When MgNi2 (Pnma) is calculated with DFT-r2SCAN, the unit-cell edge length a is 5.143 Å, the b lattice parameter is 3.742 Å, the lattice constant c is 7.688 Å, the density ρ is 6.361 g/cm^3 and the mean nearest-neighbor separation is 2.478 Å.

We ran DFT-r2SCAN on TiAl₄ (I4/m) and found that its volume is 15.9 Å³/atom.

When Os₄Au₅ (I4/mmm) is calculated with AM05, the electronic DOS in a window of about ±0.2 eV centered on the Fermi energy is 0.842 states/eV per atom.

We ran DFT (LDA) on Ba₃ZnAs₂O (P4/mmm) (pressure: 1 GPa) and found that its electron band mass is 0.26 m₀.

When Ti₂RuNiBi₂ (I-42d) (fixed Ti₂RuNiSb₂ cell) is calculated with DFT-HSE06, the mean nearest-neighbor separation is 2.542 Å and the avg. NN distance at the Bi site (10 neighbors) is 2.832 Å.

We ran MACE-MPA-0 (machine-learned potential) on Co₇Sn (Fm-3m) (uniaxial strain ε = +0.8% along [110]) and found that its E_strained − E_unstrained is 0.497 meV/atom and its applied uniaxial stress (σ > 0 for tension) is 1.625 GPa.

We ran r2SCAN+D3(BJ) on TlGaSeTe (P-6m2) (-4.5% biaxial (0001) strain at constant perpendicular cell length) and found that its average in-plane normal stress (+ tensile, − compressive) is -3.489 GPa.

We ran AM05 on AgCu₅P (P4/mmm) and found that its electronic DOS in a window of about ±0.2 eV centered on the Fermi energy is 0.335 states/eV per atom.

We ran DFT-r2SCAN on Ru₂Ir₂Co (R3m) and found that its electronic DOS in a window of about ±0.2 eV centered on the Fermi energy is 1.004 states/eV per atom, its degree of spin polarisation around EF is -15.05 % and its largest on-site spin moment is 1.933 μ_B.

When Pb₃SnS₄ (P4/mmm) (P4/mmm atomic arrangement) is calculated with MACE-MPA-0 (machine-learned potential), the volume is 26.7 Å³/atom.

We ran mBEEF on AuCu3-type PuAl₃ (biaxially strained by +1.5% in the (001) plane) and found that its volume is 18.8 Å³/atom.

We ran PBEsol+SOC on ScNbMnFe (P4₂/mmc) (biaxially strained by +1.5% in the (001) plane) and found that its net spin moment is 0.12 μB per atom.

We ran HISS on Mn4As3 (C2/m) (remark: not the ground state) and found that its electronic DOS in a window of about ±0.4 eV centered on the Fermi energy is 0.330 states/eV per atom, its degree of spin polarisation around EF is -14.27 % and its largest on-site spin moment is 3.954 μ_B.

We ran PET-OMat-S (machine-learned potential) on Ti₂AlRuN₄ (P-6m2) and found that its frequency of the lowest Γ-point optical mode (negative values denote imaginary frequencies) is -153.6 1/cm.

When Al₇P₆Sb (Cm) (uniaxial strain ε = -0.75% along [010]) is calculated with DFT-PBEsol, the harmonic mean of the directional hole effective masses is 0.338 m₀, the E_strained − E_unstrained is 0.458 meV/atom and the applied uniaxial stress (σ > 0 for tension) is -0.878 GPa.

We ran M06-SX on RbKPb₂Bi₂ (P3m1) and found that its computed band gap Eg is 0.28 eV.

When Ag2PdO2 (Immm) is calculated with DFT-HSE06, the computed direct band gap is 1.698 eV.

We ran DFT-r2SCAN on CsRbNiI₅ (Imm2) and found that its largest on-site spin moment is 0.912 μ_B.

We ran DFT-HSE06 on Pt₂Si₃ (P-4c2) (remark: doubtful: it includes the strain energy of another functional's geometry) and found that its ΔEf is -0.26 eV per atom.

We ran DFT-PBEsol on CuGaOTe (P4/nmm) and found that its frequency of the lowest Γ-point optical mode (negative values denote imaginary frequencies) is -26.43 1/cm.

When Ti₂Mn₄Al₃ (P-3m1) is calculated with vdW-DF-C09, the net spin moment is 0.32 μB per atom.

We ran SCAN+rVV10 on GaBiS₄ (Cmmm) and found that its ΔEf is -0.05 eV per atom.

We ran DFT-r2SCAN on MgHgBe2Te4 (R3m) and found that its harmonic mean of the directional hole effective masses is 0.290 m₀.

When C₆H₁₂S₂ (P-1) (pressure: 0.5 GPa) is calculated with HSE06+D3, the computed direct band gap is 3.409 eV.